Computed values

When the V(Hf) defect in baddeleyite-type HfO2 (charge -3, spin 1/2, about C1 symmetry, nucleus: Hf with 7 O at 2.06 to 2.22 Å, 3.17 Å from the atom with the most spin) is calculated with PBEsol on HSE06 geometries (remark: this charge is never the stable one), the Voronoi spin population of the atom is -0.002 electrons.
When the Si(i) defect in 3C-SiC (3C polytype, charge +1, spin 1/2, about Cs symmetry, nucleus: Si with 3 C at 1.77 to 1.98 Å and 4 Si at 2.14 to 2.39 Å, part of the defect, 2.14 Å from the atom with the most spin) is calculated with r2SCAN on HSE06 geometries (remark: this charge is never the stable one; the state is in doubt), the Voronoi spin population of the atom is 0.023 electrons.
We ran r2SCAN on HSE06 geometries on the Zn(Si) defect in c-Si (charge 0, spin 1, about C3v symmetry, nucleus: Si with 4 Si at 2.36 to 2.37 Å, 5.94 Å from the atom with the most spin, mean of 6 alike) (remark: the ground state is unsure; sensitive to the k-mesh) and found that its Voronoi spin population of the atom is 0.032 electrons.
We ran hybrid DFT (HSE06) on interstitial Ni in wurtzite GaN in P63mc (charge +2, spin 1, about C3v symmetry, nucleus: Ga with 4 N at 1.91 to 2.01 Å and 1 Ni at 2.63 Å, 2.63 Å from the atom with the most spin, mean of 3 alike) and found that its Voronoi spin population of the atom is -0.002 electrons, its Ns↑ − Ns↓ in the atom's PAW sphere is -0.001 electrons, its p-orbital spin population in the atom's PAW sphere is -0.001 electrons and its atomic d spin population ρd (PAW sphere) is 0.001 electrons.
When P on Si's site next to P on Si's site in alpha-quartz SiO2 in P3221 (charge +1, spin 1/2, about C1 symmetry, nucleus: P with 4 O at 1.50 to 1.55 Å, part of the defect, 3.19 Å from the atom with the most spin) is calculated with hybrid DFT (HSE06) (remark: this charge is never the stable one), the Voronoi spin population of the atom is 0.013 electrons, the Ns↑ − Ns↓ in the atom's PAW sphere is 0.002 electrons, the p-orbital spin population in the atom's PAW sphere is 0.006 electrons and the atomic d spin population ρd (PAW sphere) is 0.008 electrons.
When C(N)-C(N) in Si2N2O in Cmc21, #36 (charge +1, spin 1/2, about C1 symmetry, nucleus: C with 3 Si at 1.82 to 1.87 Å, part of the defect and with the most spin) is calculated with r2SCAN on HSE06 geometries (remark: this charge is never the stable one), the Voronoi spin population of the atom is 0.624 electrons.
We ran hybrid DFT (HSE06) on O(N)-C(Si) in beta-Si3N4 in P63/m, #176 (charge -2, spin 1/2, on the N site with 3 Si at a mean 1.74 Å, about C1 symmetry, nucleus: Si with 4 N at 1.71 to 1.74 Å, 2.51 Å from the atom with the most spin) and found that its Voronoi spin population of the atom is 0.023 electrons, its Ns↑ − Ns↓ in the atom's PAW sphere is 0.007 electrons, its p-orbital spin population in the atom's PAW sphere is 0.009 electrons and its atomic d spin population ρd (PAW sphere) is 0.003 electrons.
We ran PBEsol on HSE06 geometries on H(i)-H(i) in ordered Hf0.5Zr0.5O2 in Pc, #7 (polar orthorhombic phase, Hf and Zr in alternate (001) planes, charge -1, spin 1/2, about C1 symmetry, nucleus: Hf with 7 O at 2.06 to 2.24 Å, 6.36 Å from the atom with the most spin, mean of 2 alike) (remark: this charge is never the stable one) and found that its Voronoi spin population of the atom is 0.010 electrons.
We ran hybrid DFT (HSE06) on the V(As) defect in ZB GaAs (charge +2, spin 1/2, about C3v symmetry, nucleus: As with 4 Ga at 2.45 to 2.46 Å, 6.02 Å from the atom with the most spin, mean of 3 alike) (remark: this charge is never the stable one) and found that its Voronoi spin population of the atom is 0.007 electrons and its p-orbital spin population in the atom's PAW sphere is 0.004 electrons.